Computed values

Calculations on TaNbP2O10 (space group Pm) with TPSS yield a hole mass (harmonic mean over directions) of 2.716 m_e.

With PW91, we obtain for HgIn2As2Br2 (space group C2) (sheared by +2.25% between the [001] and [010] axes) a hole mass (harmonic mean over directions) of 0.630 m_e, an energy relative to the unstrained cell of 0.617 meV/atom and a shear stress of 0.263 GPa.